{"compound": "reaction Zr(cyclo[C(CH2)CHCHCHCH])* → Zr* + cyclo[C(CH2)CHCHCHCH]* on Si-terminated ZrSi2(021) (axes c < a < b)", "method": "harmonic transition-state theory on optB88-vdW//rev-vdW-DF2", "remark": "the same calculation in rev-vdW-DF2 missed its lab check on barriers; a much lower path may exist", "log10 of the rate constant of the forward reaction in s⁻¹ at 200 °C": -11.9, "log10 of the rate constant of the forward reaction in s⁻¹ at 300 °C": -7.5, "log10 of the rate constant of the forward reaction in s⁻¹ at 400 °C": -4.4, "lg(k_rev/s⁻¹) at 300 °C, site-normalised, unit coverages": 5.6}
{"compound": "Ag in place of one Ni atom in the top plane of the ferromagnetic Ni(100) surface", "method": "BEEF-vdW on rescaled rev-vdW-DF2 geometries", "remark": "the same calculation in rev-vdW-DF2 missed its lab check on pure metals", "substitution energy of Ag for Ni relative to solid Ag and ferromagnetic bulk Ni [eV]": -0.15, "segregation energy relative to the equivalent site 5.2 Å below the surface (negative if this site is favored) [eV]": -1.32}